Calculated properties

fluorinated wurtzite ZnO(10-10), with 11.9 F per nm², surface Zn atom (bonded to O and 2 F, and to F of the adsorbate; 1.2 Å below the adsorbate-free surface's top heavy atom) beside intact adsorbed MoF6, coverage 0.75 per nm² by r²SCAN+rVV10 (remark: the surface is metastable, as it has a lower form; partly dissociated, with a bond stretched by over 18%; at best metastable, as a reacted form is lower; a bond of the surface opens) => zinc–oxygen bond length 1.89 Å, smallest bonded Zn–F distance 1.89 Å, Zn-F bond length (max) 2.01 Å, surface–adsorbate Zn–F bond length 2.15 Å